| Compound | Symmetry | Case | Method | Remark | Result |
|---|---|---|---|---|---|
| argutite (GeO2) | - | Ru-on-Ge substitution (RuGe), spin magnetic moments of 2 and 1 μB in charge states 0 and -1, respectively | HSE06 hybrid DFT | such values missed their lab check | emission FWHM at 0 K for hole capture in charge state -1 0.58 eV |
| 2H-MoTe2:Si (P63/mmc, [Si] = 5.4×10²⁰ cm⁻³, 2.08% of Te sites) | - | ordered uncharged dopants in a bulk layered crystal, r2SCAN+rVV10-optimized lattice of the undoped material, spin-orbit effects ignored | LAK on r2SCAN+rVV10 geometries | not checked against measurements | band velocity relative to the undoped band's, corrected for the dopant array's band folding, valence band, at the level one hole per dopant would reach 0.72; spectral weight remaining in the unfolded VB where the Fermi level would lie for one hole per dopant 74 %; percentage of valence-band character on Si at the hole Fermi level for one hole per dopant 0.4 %; undoped valence-band weight on the to-be-substituted atom at E_F for a hole density equal to the dopant density 0.6 % |
| Al(CH3)3Cl* on Al-terminated D0₂₃ (tI16) ZrAl3(110) | - | - | optB88-vdW//rev-vdW-DF2 | the same calculation in rev-vdW-DF2 missed its lab check | formation energy taking Al(s), CH4(g), HCl(g) and H2(g) as the reference states -0.69 eV |
| Cl substitution for Cu at the (101)[010] symmetric tilt GB in CuAl2 (θ phase) | - | 0.92 nm² per solute atom | r2SCAN meta-GGA | not checked against measurements; a lower structure of the clean boundary exists; may depend strongly on the coverage | free-surface segregation energy from its most stable form, off the lattice sites beside an empty Cu site, in bulk CuAl2 (negative if bound) (solute at its most stable site on either fracture surface) -4.06 eV |
| monoclinic Ga2O3 | - | F–Ti defect pair (FO–TiGa), charge +1, spin 1/2, on the O site with 3 Ga at a mean 1.91 Å and the Ga site with 6 O at a mean 2.00 Å, about C1 symmetry, nucleus: Ti with 5 O at 1.95 to 2.14 Å and 1 F at 2.14 Å, part of the defect and with the most spin | r2SCAN on HSE06 geometries | not checked against measurements | ⁴⁷Ti QCC -30.0 MHz |
| otherwise clean InP(111)A with the 2×2 reconstruction | - | reaction Cl* + H* → HCl(g) (recombinative desorption) at two bonded surface atoms (In-Cl and P-H), A = 1.80 nm² per surface cell | rev-vdW-DF2//r2SCAN+rVV10 | r2SCAN+rVV10 missed its lab check on barriers | forward reaction barrier, E_a,fwd 1.06 eV; reverse activation barrier measured from the adsorbed final state 0.14 eV; overall reaction barrier, maximum energy rise from any state to a subsequent state, including product desorption 1.23 eV |
| initially clean Al(111) with 21.8 F atoms added per nm² | - | recoil ejection of AlF from the surface, recoil of 12.74 eV along the outward normal given to the entire AlF group with the ligands it shares with neighbours, 3 Al–Al, 5 Al–F and 1 F–Al bonds to the surface, Al 1.01 Å beneath the top atom, cell area 0.83 nm², 0 K, one trajectory, leaving fragment counted as the kicked atoms and ligands that stayed on, excluding any that detached | r2SCAN molecular dynamics | - | maximum decelerating force on the outgoing fragment 6.99 eV/Å; height of the departing fragment above its starting position at the greatest restoring force 0.53 Å |
| monoclinic ZrO2 | P21/c | Cl on O's site next to N on O's site, charge -1, spin 1/2, on the O site with 4 Zr at a mean 2.21 Å and the O site with 3 Zr at a mean 2.09 Å, about C1 symmetry, nucleus: Zr with 6 O at 2.10 to 2.28 Å and 1 Cl at 2.42 Å, with the most spin | HSE06 hybrid DFT | hardly checked against measurements for such a metal; the orbital term is left out, and may be large; the isotropic part lacks core polarization | ⁹¹Zr anisotropic hyperfine coupling constant b (A∥ = a + 2b) -10.3 MHz |
| gaseous AlMe2(nBu) | - | name: butyldimethylaluminium | binary-encounter-Bethe (BEB) theory on Hartree-Fock orbitals with an ωB97M-V threshold | this method missed its lab check | maximum of the total ionization cross section σ_ion(E) for electron collisions 19.8 Å² |
| reconstructed α-cristobalite SiO2(101) bearing NH2, after adsorption of 0.6 HCl/nm² | - | surface area of 1.63 nm² per cell | r2SCAN+rVV10 | from a provisional projection; the surface is metastable, as it has a lower form | average H–N ICOHP of added H bonded to 1 N -8.55 eV; mean H-N bond order (ICOBI) for added H bonded to 1 N 0.85 |
| the aqueous cleavage of the Sb-O bond of Sb(OH)2-OSb(OH)2 (a cluster model of the native oxide of a III-V compound of Sb) by H3PO4 | - | 3 further explicit waters, etchant at 1 mol/L, an alternative to the lowest path found, associative path | ωB97M-V/SMD//B3LYP-D4 | this method missed its lab check; rough, as a constrained structure stands in for a saddle | ΔG‡ at 25 °C (maximum rise in G from the reactants or any prior minimum) 31.9 kJ/mol |
| RhSi | #62 | O atoms dispersed at random in the lattice interstices, concentration of 12.0 per 100 host sites | GGA-PBEsol | a cell changed shape, which a film might not allow | typical spacing from one oxygen atom to the closest other oxygen atom 3.32 Å; typical separation of O from its nearest Rh neighbour 2.13 Å; typical separation of O from its nearest Si neighbour 1.76 Å; typical spacing from one rhodium atom to the closest other rhodium atom 2.82 Å; typical separation of Rh from its nearest Si neighbour 2.34 Å; typical spacing from one silicon atom to the closest other silicon atom 2.73 Å |